Computed values

| Compound | Method | Remark | Adsorption energy from the free atom (negative if bound) [eV] |
|---|---|---|---|
| single aluminum adatom on one pseudomorphic layer of Al on Cu(111) | RPBE | the same calculation in r2SCAN+rVV10 missed its lab check on metal adatoms; the adatom is metastable, as it's lower once it enters or rearranges the surface; the adatom is partly embedded, or the surface buckles under it; the added element's arrangement is assumed | -2.422 |
| Ru self-adatom on Ru(0001) with 25 at.% Ta in the outermost layer | PBEsol | the same calculation in r2SCAN+rVV10 missed its lab check on metal adatoms; functionals disagree on its spin; the added element's arrangement is assumed | -6.567 |
| individual ruthenium atom adsorbed on the (110) surface of tungsten under an equibiaxial compressive strain of 1.5% | RPBE | the same calculation in r2SCAN+rVV10 missed its lab check on metal adatoms | -6.182 |